Q: What does DFT-HSE06 give for N on O's site near the interface of amorphous SiO2 on amorphous InGaZnO4 (2.5 Å into the amorphous InGaZnO4 from interface 1, at a site bonded to 1 Ga + 1 In + 1 Zn, Fermi level at the VBM of amorphous InGaZnO4, against N2 molecules and O2 molecules) (remark: one site in one model; a nearby site is lower; a lower state of another sort isn't counted; includes a wider rearrangement of the stack; not converged with the cell's size; an unsure charge correction; not checked against measurements)?
A: The formation energy (charge +4) is -2.33 eV.

Task: estimate the r2SCAN+rVV10//rev-vdW-DF2 result for AlCpCl adsorbed on Al-terminated D023-ZrAl3(110) (remark: the same calculation in rev-vdW-DF2 missed its lab check).
Answer: formation energy (against Al(s), CH4(g), HCl(g) and H2(g)) 3.80 eV

Q: What does DFT-r2SCAN give for N on Si's site near the interface of pseudomorphic Si0.75Ge0.25 on Si(001) (7.2 Å into the Si from interface 1, at a site bonded to 4 Si, Fermi level at the VBM of Si0.75Ge0.25, against N2 molecules and Si) (remark: one site in one model; not checked against measurements)?
A: The formation energy (charge +1) is 1.51 eV, the formation energy (charge 0) is 1.43 eV and the formation energy (charge -1) is 1.85 eV.

Task: estimate the optB88-vdW//rev-vdW-DF2 result for an atom of hydrogen bound to the silicon-terminated (10-12) face of TaSi2 already covered with 6.5 iodine atoms per square nanometer (1.53 nm² cell) (remark: the same calculation in rev-vdW-DF2 missed its lab check on clean surfaces; the surface itself rearranges; the search may have missed a lower arrangement of the layer).
Answer: formation energy (against H2(g)) -0.03 eV and change in adsorption energy from the clean surface (positive if weaker) 0.30 eV

Q: What does HISS give for an O vacancy near the interface of an amorphous HfO2 layer on a WS2 monolayer (5.1 Å into the amorphous HfO2 from interface 2, at a site bonded to 3 Hf, Fermi level at the VBM of monolayer WS2, against O2 molecules) (remark: one site in one model; not checked against measurements)?
A: The formation energy (charge +1) is 4.50 eV and the formation energy (charge 0) is 7.02 eV.

Q: What does r2SCAN+rVV10//rev-vdW-DF2 give for adsorbed cyclo-CCHCHCHCHCH on the (100) surface of rhodium (remark: the same calculation in rev-vdW-DF2 missed its lab check)?
A: The formation energy (against CH4(g) and H2(g)) is 5.42 eV.

Q: What does RPBE//rev-vdW-DF2 give for HCOO on CO/Ru(10-15) at a precoverage of 8.9 CO/nm² (1.35 nm² cell) (remark: the same calculation in rev-vdW-DF2 missed its lab check on clean surfaces; the search may have missed a lower arrangement of the layer)?
A: The formation energy (against H2O(g), CH4(g) and H2(g)) is 2.40 eV and the change in adsorption energy from the clean surface (positive if weaker) is 1.60 eV.

Task: estimate the RPBE//rev-vdW-DF2 result for AlH(Me-amd) adsorbed on Al-terminated NiAl(100) (Me-amd: N,N'-dimethylacetamidinate) (remark: the same calculation in rev-vdW-DF2 missed its lab check).
Answer: formation energy (against Al(s), CH4(g), NH3(g) and H2(g)) 3.42 eV

Task: estimate the RPBE//rev-vdW-DF2 result for the adsorbate cyclo[C(CH3)CH2CH2CHCH] on a HfN(100) slab with Hf and N both in the terminating layer (remark: the same calculation in rev-vdW-DF2 missed its lab check).
Answer: formation energy (against CH4(g) and H2(g)) 6.33 eV

Task: estimate the optB88-vdW//rev-vdW-DF2 result for N(CH3)2 adsorbed on the Al-terminated Al3Ta(110) surface pre-covered by 8.6 O nm⁻² (1.4 nm² cell) (remark: the same calculation in rev-vdW-DF2 missed its lab check on clean surfaces; the surface itself rearranges; the layer rearranges into a lower form than its reference; the search may have missed a lower arrangement of the layer).
Answer: formation energy (against CH4(g), NH3(g) and H2(g)) -0.18 eV and change in adsorption energy from the clean surface (positive if weaker) -0.69 eV

Task: estimate the DFT-HSE06 result for O interstitial near the interfaces of HfO2 on SiO2 on Si(110) (2.3 Å into the amorphous HfO2 from interface 3, the second interface of SiO2 with HfO2, bonded to 3 Hf + 1 O at charge 0, bonded to 2 Hf at charge -2, Fermi level at the VBM of Si, against O2 molecules) (remark: one site in one model; not converged with the cell's size; not checked against measurements).
Answer: formation energy (charge -2) -0.28 eV

Q: What does r2SCAN+rVV10//rev-vdW-DF2 give for Al(CH3CH(CH2)CH3)(Me-amd) adsorbed on Al/Cu-terminated θ-CuAl2(101) (Me-amd: N,N'-dimethylacetamidinate) (remark: the same calculation in rev-vdW-DF2 missed its lab check)?
A: The formation energy (against Al(s), CH4(g), NH3(g) and H2(g)) is 5.17 eV.

Q: What does DFT-HSE06 give for interstitial H atom in the vicinity of the a-Al2O3/a-Si3N4 interface (0.5 Å into the amorphous Al2O3 from interface 2, bonded to 1 O at charge +1, bonded to 2 Al at charge -1, Fermi level at the VBM of amorphous Si3N4, against H2 molecules) (remark: one site in one model; its depth differs with its charge; not checked against measurements)?
A: The formation energy (charge +1) is -0.89 eV and the formation energy (charge -1) is 2.72 eV.

Q: What does r2SCAN+rVV10 give for a V_N defect in the vicinity of the interface between hBN and the WSe2 monolayer (1.9 Å into the h-BN from interface 1, at a site bonded to 3 B, Fermi level at the VBM of monolayer WSe2, against N2 molecules) (remark: one site in one model; includes a wider rearrangement of the stack; not converged with the cell's size; not checked against measurements)?
A: The formation energy (charge +1) is 6.43 eV and the formation energy (charge 0) is 7.87 eV.

Task: estimate the rev-vdW-DF2 result for RuHCl3 adsorbed on RuAl(110) exposing both Al and Ru atoms (remark: this method missed its lab check).
Answer: formation energy (against Ru(s), HCl(g) and H2(g)) -3.06 eV

Task: estimate the HISS result for interstitial oxygen close to the interface between Al2O3 and GaN(0001) (0.0 Å into the GaN from interface 2, the N face, (000-1), of GaN against Al2O3, bonded to 3 Ga at charge +2, bonded to 3 Al at charge -2, Fermi level at the VBM of GaN, against O2 molecules) (remark: one site in one model; its depth differs with its charge; not checked against measurements).
Answer: formation energy (charge -2) 4.68 eV

Task: estimate the HISS result for germanium substituting for gallium near the interface of amorphous Al2O3 on amorphous InGaZnO4 (0.2 Å into the amorphous InGaZnO4 from interface 2, at a site bonded to 5 O, Fermi level at the VBM of amorphous InGaZnO4, against Ge and α-Ga) (remark: one site in one model; a hybrid's energy for a metal is a doubtful reference; not checked against measurements).
Answer: formation energy (charge +1) -2.27 eV

Task: estimate the DFT-r2SCAN result for interstitial O atom in the vicinity of the a-HfO2/a-InGaZnO4 interface (6.9 Å into the amorphous InGaZnO4 from interface 2, bonded to 1 In + 1 O + 1 Zn at charge 0, bonded to 1 Ga + 3 Zn at charge -2, Fermi level at the VBM of amorphous InGaZnO4, against O2 molecules) (remark: one site in one model; includes a wider rearrangement of the stack; not checked against measurements).
Answer: formation energy (charge -1) 2.20 eV

Q: What does HSE06 (relaxed in HSE06) give for interstitial O in amorphous In-Zn oxide (In:Zn = 1:1) (at a site where it rests at charge 0 as a peroxide ion, with O bonded to Zn at 1.99 Å, In at 2.13 Å, Zn at 2.46 Å, and O bonded to Zn at 1.94 Å, In at 2.42 Å, Fermi level at the conduction band minimum, against ½O2) (remark: a learned potential made the glass; not checked against measurements, and a related check on crystals missed; one site in one model; a lower form of another sort isn't counted)?
A: The formation energy (charge -1) is 0.44 eV.

Q: What does RPBE//rev-vdW-DF2 give for SiH2I adsorbed on Si-terminated C54-TiSi2(111) precovered with 5.9 I per nm² (1.36 nm² cell) (remark: the same calculation in rev-vdW-DF2 missed its lab check on clean surfaces; the layer has a lower arrangement that the search missed)?
A: The formation energy (against SiH4(g), HI(g) and H2(g)) is 0.24 eV and the change in adsorption energy from the clean surface (positive if weaker) is 1.03 eV.

Q: What does HISS give for Si on Hf's site near the interface of HfO2 on Si(001) (3.5 Å into the amorphous HfO2 from interface 1, the upper (001) face of Si against HfO2, at a site bonded to 8 O, Fermi level at the VBM of Si, against Si and hcp Hf) (remark: one site in one model; not converged with the cell's size; a hybrid's energy for a metal is a doubtful reference; not checked against measurements)?
A: The formation energy (charge 0) is 2.90 eV.

Task: estimate the RPBE//rev-vdW-DF2 result for Hf(cyclo[CCHCHCHCH])CpCl2 adsorbed on Si-terminated HfSi(210) (axes b < c < a) (remark: the same calculation in rev-vdW-DF2 missed its lab check; an adsorbate's ring lies on the surface, and has nearly left its metal).
Answer: formation energy (against Hf(s), CH4(g), HCl(g) and H2(g)) 8.70 eV

Q: What does r2SCAN+rVV10//rev-vdW-DF2 give for CH2OH on Ir(211) with 1.6 preadsorbed MeCp ligands per nm² (1.82 nm² cell) (remark: the same calculation in rev-vdW-DF2 missed its lab check on clean surfaces)?
A: The formation energy (against CH4(g), H2O(g) and H2(g)) is 0.38 eV.

Task: estimate the r2SCAN+rVV10//rev-vdW-DF2 result for SiH3SiH2SiH2* on acac-precovered NiSi(111) (mixed Ni–Si termination, 1.9 acac ligands/nm²) (1.54 nm² cell, acac: acetylacetonate) (remark: the same calculation in rev-vdW-DF2 missed its lab check on clean surfaces).
Answer: formation energy (against SiH4(g) and H2(g)) -1.05 eV